DFT results

With r2SCAN meta-GGA, we obtain for Bi2O2Te (I4/mmm) (+3% shear strain between [100] and [001]) an E_strain of 1.346 meV/atom and a tangential stress of 0.726 GPa.

With SevenNet-l3i5 (machine-learned potential), we obtain for the molybdenum gallium carbide Mo2Ga2C (No. 194) (+0.8% uniaxial strain along [0001]) an E_strain of 0.471 meV/atom and a uniaxial stress σ (positive in tension) of 1.273 GPa.